{"compound": "ZnEt2 adsorbed on 4H-SiC(0001), with one OH on each top Si atom", "system": "molecular adsorption, coverage 0.56 nm⁻²", "method": "rev-vdW-DF2//r2SCAN+rVV10", "remark": "not checked against measurements; an idealized termination", "energy of adsorption, negative when adsorption is favorable [eV]": -0.41}
{"compound": "MeOH adsorbed on Si(100)-(2×1), with one Cl on each dimer atom", "system": "coverage 0.85 per nm², intact", "method": "r2SCAN+rVV10 in VASP", "remark": "not checked against measurements", "energy of adsorption, negative when adsorption is favorable [eV]": -0.23}